DFT results

Q: What does DFT-PBE give for the (100) surface of ruthenium nickel silicide RuNiSi4 in C2/m, #12 (t_film = 18.8 Å)?
A: The E_surf is 1.18 J m⁻².

Task: estimate the DFT-PBE result for the (110) surface of calcium gallium carbide CaGa2C2 in P2/m, #10 (t_film = 7.7 Å).
Answer: E_surf 0.34 J m⁻²

Task: estimate the DFT-PBEsol result for ordered PtIn1.5Al0.5 (010) in Cmmm, #65 (t_film = 6.3 Å).
Answer: E_surf 1.25 J m⁻²

In experiments on HfC (phase not stated), the mean surface energy is 1.825 J/m² (1773 K, multiphase equilibrium).
Q: What does PET-OMAD-S (machine-learned potential) give for rock-salt hafnium carbide (001) (t_film = 9.2 Å)?
A: The E_surf is 1.93 J m⁻².

Task: estimate the r2SCAN+D3(BJ)+SOC result for CsCl-type ruthenium aluminide (110) (t_film = 6.4 Å) (remark: doubtful: it includes the strain energy of another functional's geometry).
Answer: E_surf 2.82 J m⁻²

Task: estimate the DFT-PBE result for the (001) surface of Ru-In compound RuIn3 in P4_2/mnm, #136 (t_film = 10.8 Å) (remark: doubtful: it includes the strain energy of another functional's geometry).
Answer: E_surf 1.27 J m⁻²

Q: What does DFT-PBEsol give for the (11-20) surface of CuPt-ordered Ga2PAs in R3m (3.9 Å film)?
A: The E_surf is 0.61 J m⁻².

Task: estimate the SevenNet-l3i5 (machine-learned potential) result for the (0001) surface of ecandrewsite (zinc metatitanate) (t_film = 4.7 Å).
Answer: E_surf 0.48 J m⁻²

Q: What does PET-OMat-S (machine-learned potential) give for rubidium graphite (10-10) in P6/mmm, #191 (t_film = 12.9 Å)?
A: The E_surf is 2.43 J m⁻².

Task: estimate the DFT-PBE result for the (100) surface of YIrCoSi2 in I-4m2 (6.0 Å film).
Answer: E_surf 2.07 J m⁻²

Task: estimate the PET-MAD-S 1.6 (machine-learned potential) result for the (010) surface of Nb-W compound NbW in Cmmm, #65 (t_film = 6.7 Å).
Answer: E_surf 2.85 J m⁻²

Task: estimate the rigid-ion Morse (force field) result for ordered Zr0.5Ti0.5O2 (100) in C2/m, #12 (t_film = 15.2 Å).
Answer: E_surf 1.63 J m⁻²

Task: estimate the PET-OMAD-S (machine-learned potential) result for the (001) surface of Be-Cu compound Be3Cu in C2/m, #12 (t_film = 12.8 Å).
Answer: E_surf 2.17 J m⁻²

Experimentally, Ag (Fm-3m) has a mean surface energy of 1.12 J/m² (at the melting point).
Task: estimate the PET-OMAD-S (machine-learned potential) result for hcp silver (0001) (t_film = 9.5 Å).
Answer: E_surf 0.97 J m⁻²

Q: What does PET-OMat-S (machine-learned potential) give for the (010) surface of tungsten tantalum oxide WTa3O8 in Cmmm, #65 (t_film = 3.5 Å)?
A: The E_surf is 1.27 J m⁻².

Task: estimate the DFT-PBEsol result for the (110) surface of CuSn4 in Ccce (11.3 Å film) (remark: doubtful: it includes the strain energy of another functional's geometry).
Answer: E_surf 0.65 J m⁻²